Simulation summary

* cubic Rh (Fm-3m), Rh-site Zr impurity at the 60° dislocation (b = 1/2⟨110⟩), Burgers vector 1/2⟨110⟩, line along ⟨110⟩, glide plane (111), one defect per 8.0 Å of line: PBEsol shortest interatomic distance to Zr in the bulk crystal 2.67 Å, Lowdin charge of Zr, bulk 0.14 e
* hydroxylated monoclinic HfO2(-111), with 2.3 terminal OH and 2.3 bridging OH per nm², C atom (bonded to 3 H and C; one of 3 alike) of intact adsorbed NEt3, coverage 0.76 per nm²: PBEsol ΔSCF on r2SCAN+rVV10 geometries (remark: not checked against measurements) core-level C 1s binding-energy shift (relative to C bonded to 3 H and C in gaseous NEt3) -0.13 eV
* amorphous ternary oxide containing indium and zinc in a mole ratio of 5 to 1, O atom (bonded to 4 In; 3.98 Å from the defect) at an O vacancy (charge 0; the missing O was bonded to 3 In; nearest metals In at 1.9 Å, In at 2.5 Å, In at 2.5 Å, In at 3.1 Å and In at 3.3 Å): r2SCAN (remark: not checked against measurements; a learned potential made the glass; it may ionize in a larger cell; with the core hole its sign may differ) initial-state ΔBE(O 1s) vs. the O mean in the defect-free film 0.04 eV, initial-state O 1s core-level binding energy shift relative to the same atom in the defect-free structure 0.00 eV
* amorphous In-Zn oxide (In:Zn = 1:3), O atom (bonded to 4 In; 3.55 Å from the defect) at interstitial H (charge +1; as a hydroxyl; nearest metals Zn at 2.1 Å, Zn at 2.4 Å, In at 2.6 Å, In at 2.7 Å and Zn at 2.7 Å): r2SCAN (remark: such values missed their lab check; a learned potential made the glass; includes a lasting rearrangement of the glass) ¹⁷O quadrupole coupling constant (C_Q) -2.23 MHz, ηQ 0.40
* gaseous SiF2(OSiMe3), name: difluoro(trimethylsiloxo)silicon: binary-encounter-Bethe (BEB) theory on Hartree-Fock orbitals with an ωB97M-V threshold (remark: not checked against measurements) electron-impact total ionization cross section (TICS) at 10 eV 0.0781 Å², electron-impact total ionization cross section (TICS) at 12 eV 0.259 Å², electron-impact total ionization cross section (TICS) at 15 eV 1.07 Å², electron-impact total ionization cross section (TICS) at 20 eV 4.18 Å², electron-impact total ionization cross section (TICS) at 30 eV 9.65 Å², electron-impact total ionization cross section (TICS) at 50 eV 14.7 Å²
* isolated system of one neutral chromium atom and one neutral tellurium atom, lowest electronic state found, head-on collision, by centre-of-mass energy: scalar-relativistic PBE0 (remark: not checked against measurements) minimum internuclear distance at a collision energy of 1000 eV 0.614 Å, minimum internuclear distance at a collision energy of 3000 eV 0.4354 Å
* amorphous Al2O3, reaction Al-O + NH3 → Al-NH2 + H-O of one molecule with one Al-O bond, at one 1.77 Å bond picked as typical, with the attacked Al bonded to 4 O, and the leaving O to 3 Al at angles of 115° and 118° to the bond: transition-state theory on r2SCAN+rVV10 (remark: not checked against measurements; a learned potential made the glass; other bonds change too; the search is unsure in glasses with a metal; rough, as the saddle's unstable mode wasn't resolved; the attacked bond doesn't fully break; a higher saddle may lie on the way; no tunnelling or back reaction) base-10 logarithm of the per-bond reaction rate in s⁻¹ under equilibrium with the gas phase (p = 1 bar, T = 400 °C) -14.9, base-10 logarithm of the per-bond reaction rate in s⁻¹ under equilibrium with the gas phase (p = 1 bar, T = 900 °C) -6.7
* clean (110) surface of molybdenum, reaction MoO2Cl2 → MoO2Cl2* (between the inhibitors) at a full inhibitor layer of pivalic acid (bound by tBuCOOH → C5H9O* + O* + ½ H2; 2.6 per nm²), 1.54 nm² cell: rev-vdW-DF2//r2SCAN+rVV10 (remark: not checked against measurements; the inhibitors move aside, over an unknown barrier; the top may be a constrained point on the way into the layer) ETS − E(separated reactants) 0.04 eV, activation energy from the adsorbed state 0.39 eV
* electron-induced loss of a singly charged oxygen cation from gas-phase NbOBr₃ leaving neutral NbBr₃ and 2 free electrons: r2SCAN-D4//ωB97X-D3(BJ) (remark: not checked against measurements) minimum energy thermochemically required for the reaction at 0 K 21.34 eV
* the (112) surface of tetragonal (P42/nmc) ZrO2, indexed on the primitive cell, with water at a chemical potential of -1.5 eV from a free molecule's energy at 0 K, lowest termination found: r2SCAN+rVV10 (remark: this method missed its lab check) surface energy 1.53 J/m²
* amorphous 3:1:2 indium-gallium-zinc oxide, O atom (bonded to 1 In, 1 Ga and 1 Zn at 1.82 to 2.08 Å), defect-free, quenched sample 5: r2SCAN (remark: such values missed their lab check; a learned potential made the glass) ¹⁷O quadrupole coupling constant (C_Q) 5.61 MHz, ηQ 0.51
* dissociative electron ionisation of isolated Ir(CO)(PF₃) (products: Ir(CO), PF₃⁺, 2 e⁻): ωB97M-V//ωB97X-D3(BJ) (remark: not checked against measurements) minimum energy thermochemically required for the reaction at 0 K 13.23 eV
* clean (0001) surface of ruthenium, RuO4 adsorbed on a full inhibitor layer of bis(dimethylamino)dimethylsilane (bound by SiMe2(NMe2)2 → SiC6H17N2* + ½ H2; 1.9 per nm²), less one molecule per cell,, 1.57 nm² cell, gas at 10 Pa: transition-state theory on optB88-vdW//r2SCAN+rVV10 (remark: not checked against measurements; with estimated vibrations) log10 of the fractional coverage of physisorbed or chemisorbed intact molecules in equilibrium with the gas at 250 °C, not counting reactions 0.0
* layer of F adatoms on the (110) surface of NiAl with mixed Al-Ni termination, 0.94 nm² cell: optB88-vdW//rev-vdW-DF2 (remark: not checked against measurements; the surface itself rearranges; at best metastable in rev-vdW-DF2) adlayer formation energy per adsorbate at 12.8/nm², with gas-phase F₂ as the reference state -3.98 eV
* h-BN, barium atom occupying a boron lattice site (Ba_B): HSE06 (remark: this charge state isn't settled) shortest Ba–N bond length, q = +1 2.53 Å, off-centre displacement of the Ba atom at charge +1 1.38 Å, shortest Ba–N bond length, q = 0 2.52 Å, off-centre displacement of the Ba atom at charge 0 1.40 Å, shortest Ba–N bond length, q = -1 2.38 Å, off-centre displacement of the Ba atom at charge -1 1.16 Å
* vacuum-separated Hf₀.₅Zr₀.₅O₂ (101) slab containing 8 cation planes and constructed from the non-centrosymmetric orthorhombic structure (space group Pca2_1), polar axis c, Hf and Zr in alternate planes, with 1 × (Cl⁻ added on the positive face and H⁺ added on the negative face) per 37 Å² cell: r2SCAN+rVV10 (remark: the same calculation in HSE06 missed its lab check; sensitive to the arrangement of H; the k-mesh can miss a band edge) ionization energy from the bulk VBM at the positive polar surface 7.44 eV, ionization energy from the bulk VBM at the negative polar surface 6.09 eV